Computed values

compound	space group	system	method	remark	formation energy [eV]
Al2 As7 Ga1 In4	R3m, No. 160	neutral arsenic vacancy (site 2 of 7), 42-atom host supercell, chemical potentials taken from the elemental phases	r²SCAN+D4	doubtful	3.25
RbMgCl3 (rubidium magnesium chloride)	P63/mmc, No. 194	neutral magnesium vacancy, 40-atom host supercell, chemical potentials taken from the elemental phases	SevenNet-0 (machine-learned potential)	-	6.07